Calculated properties

When monoclinic nickel(II) chlorate (Ni(ClO3)2) in No. 14 (temperature: 300, mass of: Cl, mass: 79.9) is calculated with Boltzmann equation in the hybrid HSE06, with Cl's mass set to 79.9, the mean width of the phonons, as a share of their frequency, at 300 K by the Boltzmann equation in HSE06, with one element's mass changed is 3.49 %, the share of the lattice thermal conductivity that is tunnelling between modes at 300 K by the Boltzmann equation in HSE06, with one element's mass changed is 12.91 %, the share of the heat-carrying phonons' scattering that is by four-phonon collisions at 300 K by the Boltzmann equation in HSE06, with one element's mass changed is 30.4 % and the free path beyond which half of the heat is carried at 300 K by the Boltzmann equation in HSE06, with one element's mass changed is 16.4 nm. When MgMnO2 in R-3m (temperature: 300, grain: 20, mass of: Mn, mass: 24.3) is calculated with Boltzmann equation in the hybrid HSE06, with Mn's mass set to 24.3, the mean width of the phonons, as a share of their frequency, at 300 K by the Boltzmann equation in HSE06, with one element's mass changed is 1.63 %, the share of the lattice thermal conductivity that is tunnelling between modes at 300 K by the Boltzmann equation in HSE06, with one element's mass changed is 2.25 %, the share of the heat-carrying phonons' scattering that is by four-phonon collisions at 300 K by the Boltzmann equation in HSE06, with one element's mass changed is 15.2 % and the free path beyond which half of the heat is carried at 300 K by the Boltzmann equation in HSE06, with one element's mass changed is 16.9 nm. We ran Boltzmann equation in the hybrid HSE06, with Cu's mass set to 106.4 on orthorhombic CuPdO2 in No. 53 (temperature: 300, mass of: Cu, mass: 106.4) and found that its mean width of the phonons, as a share of their frequency, at 300 K by the Boltzmann equation in HSE06, with one element's mass changed is 0.56 %, its share of the lattice thermal conductivity that is tunnelling between modes at 300 K by the Boltzmann equation in HSE06, with one element's mass changed is 0.22 %, its share of the heat-carrying phonons' scattering that is by four-phonon collisions at 300 K by the Boltzmann equation in HSE06, with one element's mass changed is 8.0 % and its free path beyond which half of the heat is carried at 300 K by the Boltzmann equation in HSE06, with one element's mass changed is 181.0 nm. When rhombohedral GaCrF6 in No. 148 (temperature: 300, mass of: Ga, mass: 27.0) is calculated with Boltzmann equation in the hybrid HSE06, with Ga's mass set to 27, the mean width of the phonons, as a share of their frequency, at 300 K by the Boltzmann equation in HSE06, with one element's mass changed is 1.71 %, the share of the lattice thermal conductivity that is tunnelling between modes at 300 K by the Boltzmann equation in HSE06, with one element's mass changed is 4.60 %, the share of the heat-carrying phonons' scattering that is by four-phonon collisions at 300 K by the Boltzmann equation in HSE06, with one element's mass changed is 10.7 % and the free path beyond which half of the heat is carried at 300 K by the Boltzmann equation in HSE06, with one element's mass changed is 10.7 nm. We ran Boltzmann equation in the hybrid HSE06, with O's mass set to 4 on rock salt nickel monoxide (temperature: 300, mass of: O, mass: 4.0) and found that its mean width of the phonons, as a share of their frequency, at 300 K by the Boltzmann equation in HSE06, with one element's mass changed is 1.13 %, its share of the lattice thermal conductivity that is tunnelling between modes at 300 K by the Boltzmann equation in HSE06, with one element's mass changed is 0.18 %, its share of the heat-carrying phonons' scattering that is by four-phonon collisions at 300 K by the Boltzmann equation in HSE06, with one element's mass changed is 9.9 % and its free path beyond which half of the heat is carried at 300 K by the Boltzmann equation in HSE06, with one element's mass changed is 163.1 nm.